Simulation summary

- rhombohedral tetraaluminium tricarbide, under biaxial strain of +3% in the (0001) plane: GGA-PBE theoretical band gap 1.25 eV [lab value: unstrained Al4C3 (R-3m): band gap 2.0 eV (approximate value)]
- cubic cesium strontium iodide (space group #221): GGA-PBEsol (remark: doubtful) hole mass (harmonic mean over directions) 1.154 m_e
- orthorhombic tin(II) oxide (space group #31), +1.5% [001]/[100] shear strain: PET-MAD-S 1.6+D3(BJ) (machine-learned potential) energy relative to the unstrained cell 0.314 meV/atom, shear stress 0.374 GPa
- orthorhombic lithium iron orthosilicate (space group #38): PET-OMat-S (machine-learned potential) elastic Debye temperature 646.0 K
- cubic ordered Ba₀.₅Sr₀.₅VO₃ (space group #225): PET-OMat-S (machine-learned potential) (remark: without LO-TO splitting) top optical phonon 712 cm⁻¹
- Ge5SiN8 (space group Pm): r2SCAN0 theoretical band gap 4.82 eV
- monoclinic ordered In₀.₂₅Ga₀.₇₅As₀.₇₅Sb₀.₂₅ (space group #8), +4.5% uniaxial strain parallel to [001]: r²SCAN lattice constant a 13.70 Å, lattice constant b 4.124 Å, lattice constant c 7.558 Å, density 5.288 g/cm³, mean distance to the nearest neighbour 2.520 Å, shortest distance from As to its first shell of neighbours 2.455 Å
- trigonal Hf₃SSe₅ (space group #156): r2SCAN+rVV10 bulk modulus 36 GPa